Simulation summary

Ga<sub>2</sub>CS (R3m) | PBEsol (remark: without LO-TO splitting) | top optical phonon 621 cm-1
CuGaO<sub>2</sub> (P3m1) | PBEsol | density of states within about 0.2 eV of the Fermi level 0.412 states/eV per atom | mean Fermi velocity 1.352 10⁵ m/s | spin polarisation near the Fermi level -15.71 % | largest spin moment on one atom 0.090 μB
BaSr<sub>2</sub>Ti<sub>3</sub>O<sub>9</sub> (P-3m1), +1.5% biaxial strain in the (0001) plane | HSE06 | calculated smallest direct gap 3.317 eV
TiHfCN (R3m) | WC (remark: doubtful: it includes the strain energy of another functional's geometry) | energy of formation -1.46 eV/atom